Calculated properties

the (111) NiSi2 surface in Fm-3m (t_film = 6.2 Å) was studied in PBE, where its density of states within about 0.2 eV of the Fermi level equals 0.420 states/eV per atom.
Within PBEsol, the (100) monoclinic CoGe surface in C2/m (t_film = 5.7 Å) is found to have a density of states within about 0.2 eV of the Fermi level of 0.833 states/eV per atom.
Within r2SCAN, the (11-20) CdSnAs2 surface in R-3m (t_film = 8.0 Å) is found to have a density of states within about 0.2 eV of the Fermi level of 0.413 states/eV per atom.
The (110) surface of fluorite-type CoSi2 in Fm-3m (3.8 Å film) was studied in PW91, where its density of states within about 0.2 eV of the Fermi level equals 0.626 states/eV per atom.
the (100) Ti2Mo2CN surface in I-4m2 (t_film = 6.3 Å) was studied in vdW-DF-C09, where its density of states within about 0.2 eV of the Fermi level equals 0.803 states/eV per atom.
the (10-10) ScVC2 surface in R-3m (t_film = 5.3 Å) was studied in PBE, where its density of states within about 0.2 eV of the Fermi level equals 0.633 states/eV per atom.
The (001) surface of MoGeSi in Cmcm (11.6 Å film) was studied in PBE, where its density of states within about 0.2 eV of the Fermi level equals 0.572 states/eV per atom.
Li2PdGa in F-43m was studied in PBE, where its density of states within about 0.2 eV of the Fermi level equals 0.370 states/eV per atom and its mean Fermi velocity equals 8.472 10⁵ m/s.
A (110)-oriented slab of MoNiSi (≈10-Å-thick layer with the outermost Mo substituted by Nb, indices in the ordered crystal's lattice basis) was studied in PW91, where its density of states within about 0.2 eV of the Fermi level equals 0.987 states/eV per atom, its spin polarisation near the Fermi level equals 12.89 % and its largest spin moment on one atom equals 0.707 μB.
Within PBE, the (10-10) CrGeTe2 surface in P-3m1 (t_film = 3.6 Å) is found to have a density of states within about 0.2 eV of the Fermi level of 0.526 states/eV per atom, a spin polarisation near the Fermi level of 70.75 % and a largest spin moment on one atom of 3.639 μB.
Within LDA, the (110) pyrite-type CoTe2 surface (t_film = 6.7 Å) is found to have a density of states within about 0.2 eV of the Fermi level of 0.896 states/eV per atom.
the (11-20) SrGaAl surface in P-6m2 (t_film = 8.7 Å) was studied in LDA, where its density of states within about 0.2 eV of the Fermi level equals 0.753 states/eV per atom.
the (100) RuCuAl4 surface in P4/nmm (t_film = 10.3 Å) was studied in PBE+rVV10L, where its density of states within about 0.2 eV of the Fermi level equals 0.463 states/eV per atom.
Within PBEsol, the (11-20) ordered Ta0.5Nb0.5C surface in R-3m (t_film = 4.7 Å) is found to have a density of states within about 0.2 eV of the Fermi level of 0.580 states/eV per atom.
The (010) surface of RhIrO4 in Cmmm (6.4 Å film) was studied in PBE, where its density of states within about 0.2 eV of the Fermi level equals 0.635 states/eV per atom.
Within r2SCAN, the (100) rutile VO2 surface (t_film = 11.3 Å) is found to have a density of states within about 0.2 eV of the Fermi level of 0.330 states/eV per atom, a spin polarisation near the Fermi level of 100 % and a largest spin moment on one atom of 1.061 μB.
The (001) surface of In in I4/mmm (9.1 Å film) was studied in LDA (remark: doubtful: the k-mesh, or the interpolation on it, may be too coarse), where its density of states within about 0.2 eV of the Fermi level equals 0.564 states/eV per atom.
The (10-10) surface of NbReSi in P-62m (17.7 Å film) was studied in PBE, where its density of states within about 0.2 eV of the Fermi level equals 0.563 states/eV per atom.
A sheet of FeCoTe2 in P-4m2 (2 layers) was studied in LDA (remark: doubtful), where its density of states within about 0.2 eV of the Fermi level equals 0.706 states/eV per atom.
Within LDA, a (10-10)-oriented slab of Fe2Ni (parent-cubic {211} orientation, thickness of about 10 Å, with replacement of the outermost iron by manganese) is found to have a density of states within about 0.2 eV of the Fermi level of 1.357 states/eV per atom, a spin polarisation near the Fermi level of -44.77 % and a largest spin moment on one atom of 3.485 μB.
WC-type NbN was studied in PW91, where its density of states within about 0.2 eV of the Fermi level equals 0.119 states/eV per atom.
Within RPBE, a (11-20) film of Li3InGa (about 9 Å thick, with Al for the outermost In) is found to have a density of states within about 0.2 eV of the Fermi level of 0.286 states/eV per atom.
Within PBEsol, the (11-20) HfTaC2 surface in R-3m (t_film = 6.4 Å) is found to have a density of states within about 0.2 eV of the Fermi level of 0.428 states/eV per atom.
Within LDA, As in Cmce is found to have a density of states within about 0.2 eV of the Fermi level of 0.038 states/eV per atom.
The (110) surface of KFe2S3 in Cmcm (6.7 Å film) was studied in r2SCAN (remark: doubtful), where its density of states within about 0.2 eV of the Fermi level equals 0.510 states/eV per atom.
the (0001) rhombohedral V2O3 surface (t_film = 7.2 Å) was studied in PBE, where its density of states within about 0.2 eV of the Fermi level equals 0.555 states/eV per atom, its spin polarisation near the Fermi level equals 89.81 % and its largest spin moment on one atom equals 1.774 μB.
the (110) TiGeSi surface in F222 (t_film = 6.4 Å) was studied in AM05, where its density of states within about 0.2 eV of the Fermi level equals 0.505 states/eV per atom.
Within r2SCAN, Ni2Cu3Al5 in Cm is found to have a density of states within about 0.2 eV of the Fermi level of 0.274 states/eV per atom.
Within PBEsol, a (100) film of PdNi5 (about 8 Å thick ({110} on the underlying cubic axes), with Pt for the outermost Ni) is found to have a density of states within about 0.2 eV of the Fermi level of 1.502 states/eV per atom, a spin polarisation near the Fermi level of -54.77 % and a largest spin moment on one atom of 0.802 μB.
The (110) surface of NbRu2Al in P4/mmm (11.0 Å film) was studied in PBE, where its density of states within about 0.2 eV of the Fermi level equals 0.449 states/eV per atom.
CuInSTe in R3m was studied in rSCAN, where its density of states within about 0.2 eV of the Fermi level equals 0.235 states/eV per atom and its mean Fermi velocity equals 3.592 10⁵ m/s.
Within PBE, the (111) surface of Ta in Im-3m (3.8 Å film) is found to have a density of states within about 0.2 eV of the Fermi level of 1.061 states/eV per atom.